Relaxed structures from a DFT study of Ir on Ga's site in GaAlSb2 (P-4m2)

They can include metastable forms and reference structures, such as a clean host or a free molecule. Learned potentials proposed many of the starting structures, and made any amorphous part.

A periodic cell (Al12Ga11IrSb24, charge -1, net moment 3 μB), relaxed in HSE06:
48
Lattice="-4.3383 -8.6766 -6.1288 4.3383 -8.6766 6.1288 -8.6766 4.3383 6.1288" pbc="T T T"
Ir -4.332 -8.675 -6.107
Al -2.192 -10.861 -3.085
Al -6.486 -6.496 -3.086
Al -2.19 -6.491 -3.077
Sb -2.168 -8.678 -1.556
Sb -2.164 -13.026 -1.536
Sb -6.505 -8.672 -1.549
Sb -6.512 -4.335 -1.531
Sb -2.155 -4.327 -1.532
Ga -0.011 -13.038 0.019
Ga -4.333 -8.677 -0.016
Ga -0.008 -8.676 -0.009
Ga -8.705 -4.334 -0.026
Ga -4.332 -4.325 -0.01
Ga 0.001 -4.321 0.02
Sb 0.006 -15.236 1.493
Sb -4.341 -10.845 1.518
Sb 0.006 -10.845 1.521
Sb -8.68 -6.505 1.519
Sb -4.337 -6.504 1.513
Sb 0.01 -6.513 1.527
Sb -8.685 -2.171 1.522
Sb -4.33 -2.161 1.52
Sb 0.002 -2.122 1.485
Al -2.143 -2.174 3.048
Al -6.505 -10.87 3.078
Al -2.168 -10.845 3.059
Al 2.167 -10.823 3.08
Al -6.509 -6.512 3.059
Al -2.168 -6.514 3.062
Al 2.172 -6.539 3.083
Al -6.507 -2.162 3.053
Sb -6.579 -13.013 4.644
Sb -6.525 -8.683 4.593
Sb -2.173 -8.681 4.6
Sb 2.254 -8.685 4.648
Sb -6.507 -4.335 4.59
Sb -2.177 -4.342 4.595
Sb -6.515 0.003 4.593
Ga -4.351 -8.677 6.126
Ga 0.034 -8.676 6.097
Ga -4.341 -4.345 6.139
Ga 0.002 -4.347 6.125
Ga -4.337 0 6.121
Sb -4.34 -6.515 7.665
Sb -0.001 -6.514 7.651
Sb -4.339 -2.168 7.657
Al -2.164 -6.482 9.208

A periodic cell (Al12Ga11IrSb24, charge +2), relaxed in DD-RSH-CAM with forces of up to 0.14 eV/Å left:
48
Lattice="-4.3383 -8.6766 -6.1288 4.3383 -8.6766 6.1288 -8.6766 4.3383 6.1288" pbc="T T T"
Ir -4.327 -8.679 -6.042
Al -6.537 -6.532 -3.08
Sb -2.215 -4.359 -1.566
Sb -2.189 -12.997 -1.537
Sb -6.492 -8.683 -1.541
Sb -2.186 -8.69 -1.532
Sb -6.547 -4.353 -1.548
Ga -4.352 -12.989 0.005
Ga -4.345 -8.68 0.014
Ga -8.715 -4.353 0.028
Ga -4.373 -4.352 -0.008
Sb -0.027 -15.205 1.446
Sb -0.014 -2.171 1.431
Sb -8.666 -6.527 1.529
Sb -4.326 -6.509 1.525
Sb -8.676 -2.161 1.515
Sb -4.341 -2.181 1.517
Sb -4.352 -10.851 1.563
Sb 0.019 -10.83 1.576
Sb 0.031 -6.526 1.565
Al -10.847 -6.486 3.019
Al -6.491 -6.498 3.049
Al -10.847 -2.213 3.018
Al -6.509 -2.188 3.041
Al -2.183 -2.15 3.037
Al -2.172 -10.853 3.072
Al -6.548 -10.827 3.068
Al -2.161 -6.5 3.056
Sb -6.47 -8.668 4.583
Sb -2.112 -8.673 4.582
Sb -6.506 -4.339 4.579
Sb -2.149 -4.326 4.564
Sb -6.502 -0.017 4.567
Sb -6.66 -13.008 4.684
Sb 2.324 -8.67 4.713
Ga -8.688 -0.07 6.036
Ga -4.293 -8.679 6.111
Ga -8.657 -8.615 6.054
Ga -8.669 -4.341 6.101
Ga -4.329 -4.323 6.09
Ga -4.336 0.006 6.103
Ga 0.026 -8.663 6.184
Sb -4.336 -6.493 7.621
Sb -4.33 -2.169 7.628
Sb -0.038 -6.465 7.684
Al -6.451 -6.52 9.198
Al -2.231 -6.519 9.201
Al -6.446 -2.145 9.199

A periodic cell (Al12Ga11IrSb24, charge +1, net moment 1 μB), relaxed in DD-RSH-CAM with forces of up to 0.10 eV/Å left:
48
Lattice="-4.3383 -8.6766 -6.1288 4.3383 -8.6766 6.1288 -8.6766 4.3383 6.1288" pbc="T T T"
Al -6.524 -6.554 -3.114
Sb -2.205 -13.006 -1.561
Sb -6.504 -8.693 -1.55
Sb -6.466 -4.372 -1.583
Sb -2.173 -4.373 -1.592
Sb -2.184 -8.7 -1.545
Ga -4.348 -8.698 -0.002
Ga -8.59 -4.37 0.006
Ga -4.32 -4.363 -0.027
Sb -0.023 -15.289 1.421
Sb -0.001 -2.11 1.408
Sb -8.645 -6.534 1.534
Sb -4.332 -6.521 1.512
Sb 0.022 -6.521 1.549
Sb -8.655 -2.186 1.519
Sb -4.346 -2.194 1.506
Sb -4.36 -10.866 1.551
Sb 0.01 -10.855 1.556
Al -10.85 -6.493 3
Al -2.171 -6.509 3.049
Al -10.854 -2.23 2.994
Al -2.167 -2.151 3.009
Al -6.523 -10.874 3.112
Al -2.178 -10.857 3.059
Al -6.483 -6.517 3.067
Al -6.496 -2.199 3.058
Sb -6.499 -8.686 4.599
Sb -2.2 -8.68 4.578
Sb -6.498 -4.353 4.596
Sb -2.166 -4.327 4.552
Sb -6.477 -0.026 4.581
Sb -6.516 -13.027 4.742
Sb 2.187 -8.682 4.752
Ga -8.693 -8.671 6.068
Ga -4.343 -8.677 6.148
Ga -8.677 -4.351 6.105
Ga -4.322 -4.338 6.119
Ga -0.025 -4.331 6.121
Ga -8.669 -0.036 6.051
Ga -4.322 -0.025 6.139
Ga -0.078 -8.679 6.157
Sb -4.331 -6.496 7.673
Sb -0.048 -6.489 7.669
Sb -4.329 -2.195 7.679
Al -6.483 -6.495 9.22
Al -2.198 -6.501 9.242
Al -6.482 -2.19 9.224
Ir -4.33 -4.352 12.217

A periodic cell (Al12Ga11IrSb24, charge -1, net moment 1 μB), relaxed in DD-RSH-CAM with forces of up to 0.11 eV/Å left:
48
Lattice="-4.3383 -8.6766 -6.1288 4.3383 -8.6766 6.1288 -8.6766 4.3383 6.1288" pbc="T T T"
Al -6.473 -6.517 -3.077
Sb -2.16 -13.064 -1.537
Sb -6.512 -8.668 -1.522
Sb -2.143 -8.675 -1.513
Sb -6.513 -4.339 -1.539
Sb -2.152 -4.292 -1.546
Ga -8.739 -4.339 -0.054
Ga -0.009 -13.193 0.024
Ga -8.68 -8.672 0.014
Ga -4.332 -8.679 0.006
Ga -4.33 -4.317 -0.011
Ga 0.008 -4.164 0.017
Sb -4.352 -10.859 1.538
Sb -0.002 -10.92 1.484
Sb -8.662 -6.493 1.531
Sb -4.336 -6.497 1.525
Sb -0.022 -6.43 1.467
Sb -8.661 -2.18 1.524
Sb -4.302 -2.148 1.524
Sb 0.056 -15.421 1.56
Sb 0.101 -1.954 1.579
Al -2.16 -10.856 3.048
Al -6.518 -10.921 3.097
Al -10.791 -6.522 3.12
Al -6.504 -6.52 3.071
Al -2.161 -6.506 3.053
Al -10.813 -2.161 3.093
Al -6.484 -2.152 3.054
Al -2.111 -2.141 3.052
Sb 2.163 -8.647 4.51
Sb -6.532 -8.713 4.583
Sb -2.181 -8.683 4.582
Sb -6.499 -4.333 4.584
Sb -2.162 -4.333 4.574
Sb -6.508 0.025 4.587
Sb -6.685 -13.027 4.722
Ga -4.356 -8.687 6.116
Ga 0.026 -8.669 6.078
Ir 4.158 -8.7 6.096
Ga 0.005 -4.353 6.127
Ga -8.664 -4.337 6.142
Ga -4.328 -4.345 6.125
Sb -4.323 -6.519 7.659
Sb 0.006 -6.519 7.663
Sb -4.335 -2.176 7.659
Al -6.524 -6.489 9.149
Al -6.546 -2.163 9.128
Al -2.158 -6.45 9.219

A periodic cell (Al12Ga11IrSb24, charge -2), relaxed in DD-RSH-CAM with forces of up to 0.17 eV/Å left:
48
Lattice="-4.3383 -8.6766 -6.1288 4.3383 -8.6766 6.1288 -8.6766 4.3383 6.1288" pbc="T T T"
Al -6.487 -6.495 -3.063
Al -2.202 -6.493 -3.063
Al -2.177 -10.854 -3.045
Sb -2.168 -13.059 -1.558
Sb -6.526 -8.662 -1.522
Sb -2.143 -8.669 -1.537
Sb -6.462 -4.312 -1.538
Sb -2.126 -4.297 -1.55
Ga -8.669 -4.325 -0.057
Ga -8.684 -8.679 0.032
Ga -4.327 -8.673 -0.015
Ga -0.003 -8.675 0.019
Ga -4.295 -4.309 -0.008
Ga 0.013 -4.142 0.047
Ga -0.042 -13.222 0.051
Sb -0.016 -15.482 1.543
Sb -4.34 -10.853 1.509
Sb 0.019 -10.92 1.49
Sb -8.684 -6.484 1.534
Sb -4.35 -6.498 1.524
Sb -0.015 -6.431 1.481
Sb -8.691 -2.174 1.535
Sb -4.322 -2.147 1.535
Sb 0.041 -1.886 1.541
Al -2.154 -10.843 3.036
Al -6.49 -10.919 3.078
Al 2.155 -10.788 3.069
Al 2.122 -6.561 3.054
Al -6.525 -6.528 3.077
Al -2.173 -6.508 3.05
Al -6.508 -2.144 3.062
Al -2.122 -2.145 3.057
Sb -6.563 -8.721 4.593
Sb -2.215 -8.681 4.58
Sb 2.213 -8.663 4.636
Sb -6.51 -4.333 4.589
Sb -2.18 -4.339 4.581
Sb -6.509 0.032 4.598
Sb -6.539 -13.034 4.655
Ga 0.01 -8.693 6.048
Ga -4.385 -8.683 6.122
Ga -4.339 -4.353 6.141
Ga 0.004 -4.369 6.119
Sb 0.018 -6.545 7.638
Sb -4.332 -6.524 7.682
Sb -4.347 -2.184 7.685
Al -2.127 -6.458 9.192
Ir -4.342 -4.344 12.137

A periodic cell (Al12Ga11IrSb24, charge -4), relaxed in DD-RSH-CAM:
48
Lattice="-4.3383 -8.6766 -6.1288 4.3383 -8.6766 6.1288 -8.6766 4.3383 6.1288" pbc="T T T"
Al -2.231 -10.91 -3.08
Al -6.418 -6.461 -3.125
Al -2.242 -6.427 -3.062
Sb -6.503 -8.66 -1.595
Sb -2.157 -8.668 -1.619
Sb -2.157 -13.08 -1.542
Sb -6.467 -4.304 -1.543
Sb -2.101 -4.282 -1.51
Ga -4.316 -8.675 -0.054
Ga -8.697 -4.302 -0.078
Ga -8.657 -8.676 -0.005
Ga -0.03 -8.671 -0.033
Ir -12.973 -4.349 -0.006
Ga -4.294 -4.292 -0.012
Ga -0.064 -13.083 0.118
Ga 0.01 -4.285 0.126
Sb 0.037 -15.33 1.454
Sb -4.357 -10.847 1.486
Sb -0.027 -10.824 1.504
Sb -8.7 -6.479 1.52
Sb -4.354 -6.501 1.506
Sb -0.023 -6.538 1.531
Sb -4.31 -2.128 1.527
Sb 0.033 -2.039 1.461
Sb -8.705 -2.174 1.557
Al -2.19 -10.823 3.044
Al -2.084 -2.193 3.022
Al -6.486 -10.907 3.108
Al 2.113 -10.776 3.095
Al 2.129 -6.617 3.099
Al -6.532 -6.531 3.061
Al -2.196 -6.538 3.069
Al -6.497 -2.127 3.053
Sb -6.594 -8.692 4.61
Sb -2.234 -8.688 4.612
Sb -2.196 -4.358 4.59
Sb -6.5 -4.329 4.576
Sb -6.525 0.026 4.614
Sb -6.6 -13.015 4.675
Sb 2.359 -8.705 4.661
Ga 0.085 -8.688 5.993
Ga -4.409 -8.676 6.144
Ga 0.006 -4.389 6.115
Ga -4.344 -4.36 6.173
Sb 0.033 -6.563 7.636
Sb -4.349 -6.529 7.72
Sb -4.345 -2.165 7.694
Al -2.113 -6.441 9.223

A periodic cell (Al12Ga11IrSb24, charge -3, net moment 1 μB), relaxed in DD-RSH-CAM with forces of up to 0.13 eV/Å left:
48
Lattice="-4.3383 -8.6766 -6.1288 4.3383 -8.6766 6.1288 -8.6766 4.3383 6.1288" pbc="T T T"
Al -2.216 -10.878 -3.065
Al -6.438 -6.471 -3.1
Al -2.227 -6.449 -3.061
Sb -6.512 -8.655 -1.562
Sb -2.148 -8.663 -1.58
Sb -2.157 -13.059 -1.542
Sb -6.466 -4.307 -1.537
Sb -2.106 -4.285 -1.523
Ga -8.678 -4.307 -0.057
Ga -8.667 -8.671 0.012
Ga -4.32 -8.669 -0.037
Ga -0.019 -8.669 -0.001
Ga -4.293 -4.297 -0.012
Ga -0.05 -13.156 0.096
Ga 0.014 -4.199 0.098
Sb 0.022 -15.411 1.488
Sb -0.001 -10.872 1.493
Sb -4.344 -10.842 1.499
Sb -8.695 -6.479 1.531
Sb -4.352 -6.495 1.514
Sb -0.014 -6.476 1.503
Sb -8.701 -2.164 1.55
Sb -4.314 -2.139 1.536
Sb 0.03 -1.95 1.496
Al -2.167 -10.831 3.043
Al -2.097 -2.168 3.042
Al -6.485 -10.902 3.089
Al 2.133 -10.784 3.083
Al 2.127 -6.577 3.081
Al -6.528 -6.524 3.071
Al -2.181 -6.517 3.057
Al -6.503 -2.131 3.06
Sb -6.579 -8.7 4.604
Sb -2.225 -8.679 4.596
Sb 2.254 -8.682 4.637
Sb -6.507 -4.325 4.586
Sb -2.192 -4.345 4.589
Sb -6.518 0.033 4.609
Sb -6.548 -13.011 4.656
Ga 0.036 -8.688 6.033
Ga -4.397 -8.673 6.133
Ga 0.004 -4.373 6.118
Ga -4.344 -4.354 6.16
Sb 0.027 -6.547 7.643
Sb -4.34 -6.523 7.704
Sb -4.347 -2.169 7.689
Al -2.121 -6.443 9.212
Ir -4.325 -4.346 12.146

A periodic cell (Al12Ga11IrSb24, net moment 2 μB), relaxed in DD-RSH-CAM:
48
Lattice="-4.3383 -8.6766 -6.1288 4.3383 -8.6766 6.1288 -8.6766 4.3383 6.1288" pbc="T T T"
Al -6.52 -6.531 -3.069
Sb -2.175 -13.043 -1.555
Sb -2.174 -4.337 -1.557
Sb -6.516 -8.687 -1.529
Sb -2.163 -8.689 -1.533
Sb -6.503 -4.35 -1.546
Ga -4.338 -8.686 -0.005
Ga -8.692 -4.354 -0.029
Ga -4.337 -4.345 -0.007
Sb -0.009 -15.333 1.529
Sb -4.338 -10.863 1.522
Sb 0.014 -10.896 1.52
Sb -8.674 -6.514 1.524
Sb -4.338 -6.517 1.524
Sb 0.007 -6.487 1.514
Sb -8.673 -2.184 1.514
Sb -4.336 -2.172 1.52
Sb 0.005 -2.055 1.527
Al -2.163 -10.865 3.049
Al -10.838 -2.192 3.05
Al -6.508 -10.883 3.058
Al -10.837 -6.512 3.06
Al -6.509 -6.522 3.06
Al -2.165 -6.519 3.051
Al -6.508 -2.177 3.051
Al -2.171 -2.168 3.06
Sb -6.577 -13.026 4.642
Sb -6.51 -8.707 4.578
Sb -2.163 -8.693 4.577
Sb 2.245 -8.684 4.648
Sb -2.168 -4.353 4.578
Sb -6.506 -4.347 4.582
Sb -6.506 0 4.579
Ga -8.681 -8.772 6.105
Ga -4.337 -8.694 6.112
Ga 0.02 -8.69 6.101
Ga -8.671 -4.352 6.123
Ga -4.336 -4.353 6.12
Ga 0 -4.354 6.12
Ga -4.347 -0.012 6.135
Ga -8.677 0.064 6.103
Ir -8.672 4.324 6.118
Sb -4.333 -6.525 7.649
Sb -0.01 -6.523 7.65
Sb -4.34 -2.189 7.655
Al -6.494 -6.5 9.186
Al -2.172 -6.499 9.19
Al -6.505 -2.2 9.185

A periodic cell (Al12Ga11IrSb24, charge -2, net moment 2 μB), relaxed in DD-RSH-CAM:
48
Lattice="-4.3383 -8.6766 -6.1288 4.3383 -8.6766 6.1288 -8.6766 4.3383 6.1288" pbc="T T T"
Al -2.234 -10.858 -3.118
Al -6.455 -6.504 -3.126
Al -2.238 -6.493 -3.113
Sb -2.179 -13.022 -1.557
Sb -6.513 -8.671 -1.565
Sb -2.163 -8.675 -1.583
Sb -6.429 -4.339 -1.567
Sb -2.108 -4.335 -1.556
Ga -8.657 -8.689 0.026
Ga -4.328 -8.678 -0.038
Ga -0.021 -8.678 -0.004
Ga -8.571 -4.33 -0.016
Ga -4.277 -4.318 -0.023
Ga -0.058 -13.093 0.061
Ga 0.015 -4.272 0.059
Sb -0.008 -15.369 1.416
Sb 0.003 -1.994 1.408
Sb -0.001 -10.857 1.521
Sb -4.348 -10.842 1.51
Sb -8.671 -6.499 1.543
Sb -4.345 -6.504 1.509
Sb 0.005 -6.503 1.529
Sb -4.332 -2.163 1.534
Sb -8.68 -2.173 1.552
Al -2.104 -2.165 3.012
Al -6.477 -10.889 3.117
Al -2.176 -10.836 3.051
Al 2.14 -10.794 3.113
Al 2.143 -6.574 3.121
Al -6.506 -6.521 3.081
Al -2.179 -6.511 3.057
Al -6.5 -2.155 3.078
Sb -6.566 -8.687 4.618
Sb -2.263 -8.675 4.594
Sb -6.502 -4.336 4.604
Sb -2.192 -4.33 4.577
Sb -6.498 0.009 4.616
Sb -6.42 -13.01 4.684
Sb 2.14 -8.691 4.707
Ga -0.073 -8.684 6.092
Ga -0.01 -4.355 6.115
Ga -4.404 -8.665 6.166
Ga -4.335 -4.344 6.166
Sb -4.338 -6.504 7.725
Sb -0.008 -6.524 7.652
Sb -4.338 -2.178 7.716
Al -2.133 -6.456 9.249
Ir -4.304 -4.338 12.054

A periodic cell (Al12Ga11IrSb24, charge -1, net moment 3 μB), relaxed in DD-RSH-CAM:
48
Lattice="-4.3383 -8.6766 -6.1288 4.3383 -8.6766 6.1288 -8.6766 4.3383 6.1288" pbc="T T T"
Ir -4.33 -8.674 -6.104
Al -2.195 -10.862 -3.085
Al -6.484 -6.495 -3.087
Al -2.193 -6.49 -3.078
Sb -6.505 -8.671 -1.556
Sb -2.167 -8.678 -1.564
Sb -2.164 -13.027 -1.543
Sb -6.512 -4.335 -1.536
Sb -2.154 -4.326 -1.538
Ga -0.011 -13.041 0.019
Ga -4.332 -8.676 -0.017
Ga -0.008 -8.677 -0.01
Ga -8.708 -4.334 -0.028
Ga -4.331 -4.325 -0.009
Ga 0.001 -4.319 0.02
Sb 0.005 -15.239 1.497
Sb -4.341 -10.845 1.524
Sb 0.006 -10.847 1.526
Sb -8.681 -6.504 1.525
Sb -4.337 -6.505 1.519
Sb 0.01 -6.512 1.532
Sb -8.686 -2.172 1.528
Sb -4.329 -2.159 1.526
Sb 0.002 -2.118 1.489
Al -2.142 -2.175 3.047
Al -6.505 -10.873 3.079
Al -2.168 -10.846 3.059
Al 2.166 -10.82 3.081
Al -6.51 -6.512 3.059
Al -2.168 -6.513 3.062
Al 2.171 -6.542 3.085
Al -6.507 -2.161 3.052
Sb -6.585 -13.013 4.641
Sb -6.525 -8.684 4.587
Sb -2.172 -8.681 4.595
Sb 2.261 -8.685 4.646
Sb -6.506 -4.335 4.584
Sb -2.177 -4.342 4.589
Sb -6.515 0.005 4.587
Ga -4.351 -8.678 6.126
Ga 0.038 -8.675 6.094
Ga -4.34 -4.345 6.14
Ga 0.003 -4.347 6.125
Ga -4.336 0 6.121
Sb -4.34 -6.516 7.672
Sb -0.001 -6.516 7.657
Sb -4.34 -2.167 7.664
Al -2.163 -6.479 9.209

A periodic cell (Al12Ga11IrSb24, charge -2, net moment 2 μB), relaxed in HSE06:
48
Lattice="-4.3383 -8.6766 -6.1288 4.3383 -8.6766 6.1288 -8.6766 4.3383 6.1288" pbc="T T T"
Al -2.221 -10.856 -3.116
Al -6.456 -6.508 -3.122
Al -2.226 -6.497 -3.113
Sb -2.187 -13.022 -1.553
Sb -6.518 -8.675 -1.556
Sb -2.165 -8.676 -1.572
Sb -6.423 -4.338 -1.565
Sb -2.123 -4.338 -1.55
Ga -0.054 -13.076 0.048
Ga -8.658 -8.69 0.032
Ga -4.332 -8.674 -0.035
Ga -0.021 -8.679 -0.002
Ga -8.568 -4.331 -0.023
Ga -4.283 -4.32 -0.013
Ga 0.013 -4.284 0.046
Sb -0.004 -15.346 1.413
Sb 0.007 -2.017 1.411
Sb -0.004 -10.854 1.524
Sb -4.347 -10.84 1.501
Sb -8.665 -6.495 1.533
Sb -4.342 -6.507 1.512
Sb -0.003 -6.504 1.526
Sb -8.669 -2.178 1.543
Sb -4.342 -2.159 1.528
Al -2.115 -2.164 3.012
Al -6.473 -10.884 3.117
Al -2.18 -10.837 3.051
Al 2.143 -10.801 3.108
Al 2.141 -6.566 3.112
Al -6.506 -6.521 3.081
Al -2.18 -6.511 3.063
Al -6.5 -2.158 3.084
Sb -6.553 -8.683 4.622
Sb -2.262 -8.677 4.598
Sb -6.507 -4.339 4.609
Sb -2.182 -4.328 4.582
Sb -6.49 0.009 4.621
Sb -6.421 -13.01 4.687
Sb 2.124 -8.688 4.695
Ga -0.079 -8.681 6.094
Ga -0.009 -4.358 6.122
Ga -4.397 -8.666 6.169
Ga -4.333 -4.339 6.157
Sb -4.335 -6.495 7.711
Sb -0.007 -6.527 7.652
Sb -4.332 -2.184 7.712
Al -2.134 -6.459 9.248
Ir -4.316 -4.341 12.062

A periodic cell (Al12Ga11IrSb24), relaxed in DD-RSH-CAM:
48
Lattice="-4.3383 -8.6766 -6.1288 4.3383 -8.6766 6.1288 -8.6766 4.3383 6.1288" pbc="T T T"
Al -6.492 -6.544 -3.149
Sb -2.216 -12.975 -1.582
Sb -2.175 -8.67 -1.55
Sb -6.377 -4.359 -1.62
Sb -2.133 -4.354 -1.606
Sb -6.517 -8.666 -1.549
Ga -0.049 -13.038 -0.036
Ga -8.656 -8.689 0.041
Ga -4.345 -8.672 -0.011
Ga -0.005 -8.664 -0.002
Ga -8.457 -4.347 -0.004
Ga -4.27 -4.332 -0.028
Sb -0.021 -15.372 1.361
Sb 0.006 -1.971 1.359
Sb 0.005 -10.85 1.55
Sb -4.362 -10.839 1.545
Sb -8.632 -6.5 1.539
Sb -4.33 -6.496 1.513
Sb 0.016 -6.474 1.544
Sb -8.639 -2.175 1.531
Sb -4.352 -2.164 1.515
Al -10.867 -6.455 2.977
Al -10.875 -2.21 2.968
Al -2.139 -2.11 2.985
Al -6.501 -10.882 3.145
Al -2.178 -10.829 3.054
Al 2.164 -10.781 3.123
Al -6.481 -6.5 3.08
Al -2.173 -6.476 3.054
Al 2.165 -6.534 3.125
Al -6.492 -2.171 3.085
Sb -2.174 -4.286 4.545
Sb -6.533 -8.669 4.609
Sb -2.293 -8.652 4.578
Sb -6.504 -4.333 4.609
Sb -6.463 0.006 4.597
Sb -6.38 -12.996 4.809
Sb 2.032 -8.658 4.801
Ga -4.324 -4.312 6.135
Ga -0.029 -4.31 6.115
Ga -8.652 0.046 6.084
Ga -4.403 -8.646 6.182
Ga -0.205 -8.65 6.168
Sb -4.337 -6.461 7.711
Sb -0.059 -6.463 7.679
Sb -4.33 -2.183 7.722
Al -2.186 -6.44 9.287
Ir -4.341 -4.329 12.006

A periodic cell (Al12Ga11IrSb24, charge -1, atomic moments summing to 0.6 μB), relaxed in r2SCAN+rVV10:
48
Lattice="-4.3383 -8.6766 -6.1288 4.3383 -8.6766 6.1288 -8.6766 4.3383 6.1288" pbc="T T T"
Al -2.2 -10.834 -3.066
Al -2.204 -6.498 -3.063
Al -6.541 -6.484 -3.025
Sb -2.173 -13.029 -1.547
Sb -6.54 -8.663 -1.502
Sb -2.152 -8.667 -1.52
Sb -6.491 -4.298 -1.506
Sb -2.164 -4.312 -1.525
Ga -0.023 -13.138 0.026
Ga -4.335 -8.66 -0.018
Ga 0.004 -8.675 0.016
Ir -12.859 -4.329 -0.029
Ga -8.697 -4.318 -0.039
Ga -4.325 -4.317 0.015
Ga 0.001 -4.22 0.025
Sb 0.02 -10.889 1.521
Sb -4.321 -10.84 1.486
Sb -8.706 -6.481 1.516
Sb -4.356 -6.504 1.525
Sb 0.005 -6.465 1.519
Sb -8.714 -2.164 1.516
Sb -4.355 -2.146 1.526
Sb -0.055 -1.989 1.549
Sb -0.065 -15.365 1.566
Al -6.484 -10.855 3.021
Al -2.16 -10.839 3.05
Al 2.166 -6.555 3.088
Al -6.539 -6.521 3.069
Al -2.175 -6.507 3.058
Al -6.539 -2.154 3.057
Al -2.201 -2.162 3.097
Sb -6.5 -13.022 4.536
Sb -6.534 -8.709 4.599
Sb -2.152 -8.677 4.593
Sb -2.182 -4.351 4.611
Sb -6.516 -4.334 4.594
Sb -6.522 0.024 4.595
Sb 2.34 -8.686 4.702
Ga -4.345 -8.688 6.102
Ga 0.075 -8.697 6.059
Ga 0.005 -4.354 6.12
Ga -4.347 -4.349 6.135
Ga -4.368 0.005 6.153
Sb -4.343 -6.53 7.643
Sb 0.022 -6.54 7.612
Sb -4.35 -2.178 7.658
Al -2.144 -6.507 9.137
Al -6.493 -6.471 9.207
